Crystal  Case  Functional  Remark  Smallest bond length d(O–In) [Å]  Largest bond length d(O–In) [Å]  d(O–Si_ads) [Å]
hydroxylated cubic bixbyite In2O3(111) (3.4 bridging OH/nm²)  surface O atom (bonded to 2 In, and to Si of the adsorbate; level with the adsorbate-free surface's top heavy atom) beside the adsorbed product of the step O-H* + SiMe3(NMe2) → O-SiMe3* + HNMe2, adsorbate coverage of 0.56 per nm²  r²SCAN+rVV10  the product may have lower forms  2.25  2.30  1.64